indium impurity at the CSL Σ5 (310)[001] symmetric tilt boundary in fcc copper, substituting for Cu 1.6 Å from the boundary plane, one solute atom per 0.81 nm² by r²SCAN (remark: this method missed its lab check) → impurity segregation energy with respect to the substitutional position in bulk Cu (negative = attractive) -0.37 eV